Computed values

WC gives CoPdCu2N [P4/mmm] a total magnetic moment per atom of 0.30 μ_B/atom.

r2SCAN+SOC gives V5Mo3 [Pmm2] (cell parameters taken from Ti5Mo3) a DOS within ~0.2 eV of EF of 1.342 states/eV per atom.

HSE03 predicts that In2Ga3P3As2 [R3m] (+1.5% equibiaxial strain in (11-20), other strain components zero) has a calculated bandgap energy of 0.51 eV.

mBEEF predicts that Hf2GaSb3 [P-4m2] has a formation energy from the elements of -0.51 eV/atom.

BEEF-vdW predicts that RhNiCu [P4mm] has a cell volume per atom of 12.7 Å³/atom.

MS-PBEl gives Ti4N3 [Cmmm] a calculated bandgap energy of 0.00 eV.

r²SCAN gives Mg2SnGeAsP3 [P1] an average distance from As to its 4 nearest neighbors of 2.562 Å.

PET-OMat-S (machine-learned potential) predicts that Pb2Cd3S3Te2 [R3m] (remark: without LO-TO splitting) has a highest-frequency Γ mode without LO–TO splitting of 246 cm^-1.

HSE06 predicts that PbNb2O6 [C2/m] ((001)-plane biaxial strain: +1.5%) has a maximum distance from Pb to its first-shell neighbors of 2.559 Å and a strain along the (001) plane normal of -1.381 %.

PBEsol gives Cs2PtH6 [Fm-3m] an incompressibility of 14 GPa.

r²SCAN predicts that Ba2Ga2Al2Se5S3 [P1] has an electron band mass of 0.36 m₀.

PBEsol predicts that Y2IrSi2 [P4/mbm] has a formation energy from the elements of -1.01 eV/atom.

TASK gives CdSe [P4_2/mnm] a calculated minimum direct energy gap of 2.190 eV. As measured, CdSe (α, P63mc) has a band gap of 1.74 eV (298 K).

MACE-MPA-0 (machine-learned potential) predicts that Cu2GaAlO2Se2 [C2] has a cell volume per atom of 17.2 Å³/atom.

PBEsol gives CdZn4Se4Te [R3m] (at 0.5 GPa) a minimum optical phonon frequency ω_min at the Γ point (imaginary modes negative) of 23.96 cm^-1.

r2SCAN+D4 gives Ga2Te5 [I4/m] ([001] axis strained uniaxially by -1.2%) a mean electronic dielectric constant ε∞ of 12.11 and an orientationally averaged refractive index in the long-wavelength limit of 3.481.

HSE06 predicts that 15R-SiC (P = 15 GPa) has a calculated minimum direct energy gap of 4.304 eV. Experimentally, SiC (3C, F-43m) at ambient pressure has a smallest direct gap of 5.8 eV (X5v-X1c critical point transition, assigned with band calculation, reflectivity).

r²SCAN predicts that Ga4N3As [P3m1] ([1-100] axis strained uniaxially by +3%) has a cell volume per atom of 14.0 Å³/atom.

optB88-vdW gives Hf2RuCu [Fm-3m] (uniaxial ε_[110] = +1.6%, ε⊥ = 0) a calculated bandgap energy of 0.00 eV.

PBEsol gives Sr3CaTa2O9 [P-3m1] a formation energy from the elements of -3.08 eV/atom.

HISS predicts that NbMo5 [Cmmm] (cell parameters taken from VMo5) (remark: doubtful: the k-mesh, or the interpolation on it, may be too coarse) has a DOS within ~0.2 eV of EF of 0.397 states/eV per atom.

PBEsol predicts that Zr3C2N [P-3m1] has a C33 of 469.5 GPa, a C44 of 192.4 GPa, a Drude ħω_p (rms average over x, y and z) of 5.166 eV, a basal-plane Drude plasma energy ħω_p of 5.562 eV, an intraband plasma energy for polarisation parallel to the c axis of 4.265 eV and a bulk resistivity × MFP, directional mean of 15.50 10⁻¹⁶ Ω m².

PBEsol predicts that AlInW2O8 [P-3m1] (remark: without LO-TO splitting) has a highest-frequency Γ mode without LO–TO splitting of 1024 cm^-1.

HSE12s gives LiZrRhPb [F-43m] (cell parameters taken from LiZrRhSn) a calculated bandgap energy of 1.52 eV.